We ran HSE06 ΔSCF on r²SCAN+rVV10 geometries on a surface Zr atom (bonded to 6 O, and to O of the adsorbate; 1.4 Å below the adsorbate-free surface's top heavy atom; one of 3 alike) beside intact adsorbed dicobalt hexacarbonyl tert-butylacetylene on bare monoclinic ZrO2(-111) (coverage 0.75 per nm²) (remark: its lab check passed, but had no case like this; at best metastable, as a reacted form is lower; less sure, as electrons probably drifted into a level that the hole pulls down; less sure for a transition metal in a compound) and found that its Zr 3d5/2 binding energy shift relative to the substrate peak is 0.07 eV.